First-principles data

MoO2Br2 adsorbed on a full inhibitor layer of (dimethylamino)trimethylsilane (bound by SiMe3(NMe2) → SiC5H14N* + ½ H2; 2.0 per nm²), less one molecule per cell, on W (110), bare (A = 1.48 nm², P = 10 Pa) was studied in transition-state theory on optB88-vdW//r²SCAN+rVV10 (remark: not checked against measurements; with estimated vibrations), where its log10 of the equilibrium fractional coverage by the intact molecule, ignoring reactions (400 °C) equals 0.0. Within transition-state theory on r²SCAN+rVV10, (cyclopentadienyl)tris(dimethylamido)hafnium adsorbed on a full inhibitor layer of octylphosphonic acid (bound by OctPO3H2 → PC8H18O3* + ½ H2; 5.4 per nm²) on Cu (111), bare (A = 1.48 nm², P = 10 Pa) (remark: not checked against measurements; with estimated vibrations) is found to have a log10 of the equilibrium fractional coverage by the intact molecule, ignoring reactions (250 °C) of -10.7. Within r²SCAN+rVV10, the reaction O-[C4H12NSi]* + Hf(OiPr)4 → O-Hf(OiPr)3* + [C4H12NSi]OiPr (Hf(OiPr)4 = tetraisopropoxohafnium) at a full inhibitor layer of bis(dimethylamino)dimethylsilane (bound by SiMe2(NMe2)2 + H* → SiC4H12N* + C2H7N; 1.7 per nm²) on amorphous HfO2 with 6.7 OH/nm² (supercell area of 1.19 nm²) (remark: not checked against measurements; one patch of a glass that a learned potential made) is found to have a transition-state energy (relative to the separated reactants) of 0.97 eV, a reaction energy (from the separated reactants to the adsorbed products) of -1.01 eV and a reaction energy (from the separated reactants to the separated products) of -0.25 eV. Within transition-state theory on optB88-vdW//r²SCAN+rVV10, MoCl5 adsorbed on a full inhibitor layer of diethyl disulfide (bound by Et2S2 → 2 C2H5S*; 2.8 per nm²) on clean (100) surface of TiN (supercell area of 1.78 nm²) (remark: not checked against measurements; its electronic state is in doubt; the adsorbed precursor is ionized, so this holds only at about one per cell; with estimated vibrations) is found to have a Arrhenius activation energy of molecular desorption (400 °C) of 1.30 eV, a log10 of the rate constant of molecular desorption in s⁻¹ (250 °C) of 4.3, a log10 of the rate constant of molecular desorption in s⁻¹ (400 °C) of 7.2 and a log10 of the rate constant of molecular desorption in s⁻¹ (550 °C) of 8.9. The reaction C3H4F3S* → C3H4F3* + S* at a full inhibitor layer of CF3C2H4SH (bound by CF3C2H4SH → C3H4SF3* + ½ H2; 5.9 per nm²) on Mo (110), bare (supercell area of 1.54 nm²) was studied in rev-vdW-DF2//r²SCAN+rVV10 (remark: r2SCAN+rVV10 missed its lab check on layers' densities and losses; the top and products are at different molecules of the layer), where its activation barrier equals 0.58 eV. Within rev-vdW-DF2//r²SCAN+rVV10, the reaction Ru(EtCp)2 → C14H17Ru* + H* (by C-H scission; Ru(EtCp)2 = bis(ethylcyclopentadienyl)ruthenium) at a full inhibitor layer of 1,3-diisopropylimidazol-2-ylidene (bound by IiPr → C9H15N2* + ½ H2; 1.9 per nm²) on Ru (0001), bare (supercell area of 1.57 nm²) (remark: not checked against measurements) is found to have a transition-state energy (relative to the separated reactants) of 0.85 eV, an activation barrier (from the adsorbed state) of 1.42 eV, a shift of the transition-state energy by the inhibitor (inhibited less uninhibited surface, each at its best site) of 2.68 eV and a reaction energy (from the separated reactants to the adsorbed products) of 0.36 eV. The reaction Si(NCO)4 → SiC4N4O4(CH3)* (in which the surface's Si-C bond parts, with what it took from the surface in brackets) on methyl-terminated amorphous SiO2 with residual OH (2.8 Si-CH3 and 1.4 OH per nm²), a model of SiOCH (A = 1.45 nm², P = 10 Pa) was studied in transition-state theory on ωB97M-V//r²SCAN+rVV10 (remark: r2SCAN+rVV10 missed its lab check on sticking probabilities; one patch of a glass that a learned potential made; the slab may have a lower form; with estimated vibrations), where its log10 of the rate constant of the reaction from the adsorbed state in s⁻¹ (250 °C) equals -14.9. The reaction C4H9O3P* + H* + H2O → BuPO3H2 + OH* at a full inhibitor layer of butylphosphonic acid (bound by BuPO3H2 → PC4H10O3* + H*; 2.8 per nm²) on model of the native oxide film on cobalt, wurtzite CoO(0001) with bridging OH at a surface density of 5.7 nm⁻² (supercell area of 1.40 nm²) was studied in r²SCAN+rVV10 (remark: an unconfirmed saddle), where its lower bound on the transition state's imaginary frequency equals 73 cm-1. The reaction O-H* + HfCl4 → O-HfCl3* + HCl on GaN(0001), with OH on three in four of the top Ga atoms and H2O on the rest (1.05 nm² cell) was studied in HSE06-D3(BJ)//r²SCAN+rVV10 (remark: r2SCAN+rVV10 missed its lab check on barriers; a lower path may exist; includes a surface proton's move; other bonds change too; the polar slab has an unscreened field; the slab has a lower form), where its activation barrier (from the adsorbed state) equals 0.30 eV. Within transition-state theory on optB88-vdW//r²SCAN+rVV10, the reaction Ru(C5H5)Et(CO)2* + H2 → RuH(C5H5)(CO)2* + C2H6 on amorphous Si3N4 with 4.3 NH2 and 4.3 NH per nm², carrying the product of RuCpEt(CO)2 → RuC9H10O2* (with new covalent bonds) (1.16 nm² cell, gas at 10 Pa) (remark: not checked against measurements; a higher saddle may lie on the way; an approximate top, which may be no true saddle; its edge-sharing tetrahedra may be unusually reactive; one patch of a glass that a learned potential made; the adsorbed and transition states count from slightly different forms of the surface; the reference surface relaxed to a lower form; the slab has a lower form; with estimated vibrations) is found to have a log10 of the rate constant of the reaction from the adsorbed state in s⁻¹ (250 °C) of -7.0. The reaction O-[C3H9Si]* + MoO2Cl2 → O-MoOCl2(O[C3H9Si])* at a full inhibitor layer of (dimethylamino)trimethylsilane (bound by SiMe3(NMe2) + H* → SiC3H9* + C2H7N; 2.8 per nm²) on wurtzite ZnO(0001) surface hydroxylated with 5.6 OH/nm² at bridging sites (supercell area of 1.44 nm²) was studied in r²SCAN+rVV10 (remark: not checked against measurements; other bonds change too; the polar slab has an unscreened field; the top may be a constrained point on the way into the layer), where its transition-state energy (relative to the separated reactants) equals 0.66 eV. The reaction C2H3O2* → CH3* + CO2 at a full inhibitor layer of acetic acid (bound by AcOH + OH* → C2H3O2* + H2O; 3.8 per nm²) on disordered RuO2 layer on Ru(0001), with 3.8 OH per nm² (a model of ruthenium's native oxide) (1.57 nm² cell) was studied in RPBE//r²SCAN+rVV10 (remark: r2SCAN+rVV10 missed its lab check on layers' densities and losses; a higher saddle may lie on the way; a structure isn't fully relaxed; its electronic state is in doubt; one patch of a glass that a learned potential made), where its activation barrier equals 1.31 eV.